DFT results

At the HSE06 hybrid DFT level, Al$_2$In$_3$BP$_6$ (space group P3m1) (at 4.5 GPa) shows a volume of 20.5 Å³/atom.
At the EAM (force field) level, WPd7Pt (space group Imm2) shows a volume of 15.1 Å³/atom.